Crystal, Symmetry, Case, Theory, Remark, Highest phonon wavenumber at q = 0 (without LO–TO splitting) [cm⁻¹]
In2 Rh1, I4/mcm, -, SevenNet-0 (machine-learned potential), without LO-TO splitting, 205
Cs2Cd2BrCl5, Cm, -, PBEsol, without LO-TO splitting, 232
Hf2 O8 Si1 Sn1, Cmm2, -, PBEsol, without LO-TO splitting, 806
Nb2AsP, Pc, +5.4% shear strain between [100] and [010], PET-OMat-S+D3(BJ) (machine-learned potential), without LO-TO splitting, 378
Ga2AlBP4, P3m1, +1.5% biaxial strain in the (10-10) plane, r²SCAN, without LO-TO splitting, 675
RbNbSe3, Cmc21, -1% biaxial strain in the (001) plane, r²SCAN, without LO-TO splitting, 326
Al1 As4 B2 In1, Pmm2, -, r²SCAN, without LO-TO splitting, 595
HfSi, Cmcm, -, PBEsol, without LO-TO splitting, 419
Na3InP2O8, C2/m, -, PBEsol, without LO-TO splitting, 1141
La3 Mg1 Y2, P4/mmm, +0.75% strain applied along the [110] axis, r²SCAN, doubtful: it relaxed to a cell whose proportions differ from the given one's by over 8%; without LO-TO splitting, 206
Hg3 Se2 Te1, P3m1, -, Stillinger-Weber (force field), without LO-TO splitting, 211
Mg2BeSe3, Cc, -, HSE06, without LO-TO splitting, 473